DFT results

[r²SCAN on HSE06 geometries] c-boron nitride, boron vacancy (V_B), charge -2, spin 1/2, about C3v symmetry, nucleus: B with 4 N at 1.56 to 1.57 Å, 2.86 Å from the atom with the most spin, mean of 3 alike: nuclear quadrupole coupling constant of ¹¹B = 0.09 MHz, integrated spin magnetization in the atom's Voronoi volume = -0.002 electrons